Calculations on Pt4S5SeTe2 (P1) with r²SCAN+SOC (remark: doubtful: it includes the strain energy of another functional's geometry) yield an enthalpy of formation of -0.40 eV/atom.
With DFT (PBEsol), we obtain for CCuMnSc2 (P4/mmm) (remark: not the ground state) an enthalpy of formation of -0.28 eV/atom.
With WC, we obtain for VCrCo6 (P-6m2) (remark: doubtful: it includes the strain energy of another functional's geometry) an enthalpy of formation of -0.13 eV/atom.
With vdW-DF-C09, we obtain for MgZnSSe (P63mc) an enthalpy of formation of -1.09 eV/atom.
Calculations on Fe3NiPt2 (P3m1) with SevenNet-l3i5 (machine-learned potential) yield an enthalpy of formation of 0.00 eV/atom.
Calculations on Fe7Ni (Pmmm) with hybrid DFT (HSE06) yield an enthalpy of formation of -0.09 eV/atom.
Calculations on CoGaHf4 (P4/mcc) with SevenNet-0 (machine-learned potential) yield an enthalpy of formation of -0.40 eV/atom.
Calculations on AuNi3Zn (C2/c) with hybrid DFT (HSE06) yield an enthalpy of formation of 0.05 eV/atom.
Calculations on Li5Si (P-62m) with DFT (PBEsol) yield an enthalpy of formation of -0.16 eV/atom.
Calculations on CdO10V4 (Amm2) with DFT (PBEsol) yield an enthalpy of formation of -2.17 eV/atom.
Calculations on CdMg3O6Sn2 (P4mm) with MACE-MPA-0 (machine-learned potential) (remark: doubtful: it includes the strain energy of another functional's geometry) yield an enthalpy of formation of -1.75 eV/atom.
Calculations on CrGa2Sb2 (Ibam) with SevenNet-0 (machine-learned potential) yield an enthalpy of formation of -0.03 eV/atom.